First-principles data

SrBe4O5 [C2], (001) surface by the study of adsorption in HSE06 (starting from r²SCAN's structures) -> adsorption energy of F by HSE06 1.94 eV
rhombohedral calcium hafnate(0001) surface [R-3, #148] by the study of adsorption in HSE06 (starting from r²SCAN's structures) -> adsorption energy of F by HSE06 1.77 eV
BaAl2HfO6 [C2/c], (001) surface by the study of adsorption in HSE06 (starting from r²SCAN's structures) -> adsorption energy of F by HSE06 2.45 eV
ScInAl2O6 [P21/m], (100) surface by the study of adsorption in HSE06 (starting from r²SCAN's structures) -> adsorption energy of F by HSE06 2.78 eV
tetragonal Hf3ZrO8(112) surface [I-42m, #121] by the study of adsorption in HSE06 (starting from r²SCAN's structures) (remark: on one of two sides that nearly tie) -> adsorption energy of F by HSE06 0.77 eV
orthorhombic Sr2HfO4(001) surface [Pbca, #61] by the study of adsorption in HSE06 (starting from r²SCAN's structures) -> adsorption energy of F by HSE06 0.69 eV
rhombohedral ZnHfO3(0001) surface [R-3, #148] by the study of adsorption in HSE06 (starting from r²SCAN's structures) -> adsorption energy of F by HSE06 2.57 eV
tetragonal Ba3Hf2O7(001) surface [I4/mmm, #139] by the study of adsorption in HSE06 (starting from r²SCAN's structures) -> adsorption energy of F by HSE06 0.93 eV
orthorhombic chromium molybdate(100) surface, slab: large by the study of adsorption in HSE06 (starting from r²SCAN's structures) -> adsorption energy of F by HSE06 1.25 eV
monoclinic GaAl3O6(100) surface [P21/m, #11] by the study of adsorption in HSE06 (starting from r²SCAN's structures) -> adsorption energy of F by HSE06 2.88 eV